DFT results

Q: What does HSE06 on r²SCAN geometries give for an O atom (bonded to 2 In and 1 Ga; 3.75 Å from the defect) at interstitial H (charge -1; as H on metal; nearest metals In at 2.0 Å, In at 2.1 Å, In at 2.1 Å, In at 2.4 Å and In at 4.0 Å) in amorphous indium-gallium oxide (3:1 In:Ga) (remark: such values missed their lab check; a learned potential made the glass; usually not the lowest form at this charge)?
A: The quadrupole coupling C_Q of ¹⁷O is 5.54 MHz.

Q: What does r²SCAN with semicore states give for an O atom (bonded to 3 In and 1 Ga at 1.86 to 2.32 Å) in amorphous In-Ga-Zn oxide (In:Ga:Zn = 2:3:1) (defect-free, quenched sample 8) (remark: such values missed their lab check; a learned potential made the glass)?
A: The quadrupole coupling C_Q of ¹⁷O is 2.14 MHz.

Q: What does HSE06 on r²SCAN geometries give for an O atom (bonded to 3 Ga; 2.99 Å from the defect) (the lower in coupling of 2 such) at interstitial H (charge -1; as H on metal; nearest metals Ga at 1.6 Å, Zn at 1.9 Å, Ga at 3.0 Å, Ga at 3.2 Å and Ga at 3.2 Å) in amorphous gallium-zinc oxide (5:1 Ga:Zn) (remark: such values missed their lab check; a learned potential made the glass; usually not the lowest form at this charge)?
A: The quadrupole coupling C_Q of ¹⁷O is 3.86 MHz.

Q: What does HSE06 on r²SCAN geometries give for an O atom (bonded to 2 In and 1 Ga; 3.09 Å from the defect) at interstitial H (charge -1; as a hydroxyl; nearest metals In at 2.6 Å, In at 2.6 Å, In at 2.7 Å, Ga at 3.1 Å and In at 3.1 Å) in amorphous In-Ga-Zn-O (In:Ga:Zn = 4:1:1) (remark: such values missed their lab check; a learned potential made the glass; metals trap two of the electrons, and in HSE06 such forms are almost never as stable as charge +1; includes a lasting rearrangement of the glass)?
A: The quadrupole coupling C_Q of ¹⁷O is 3.72 MHz.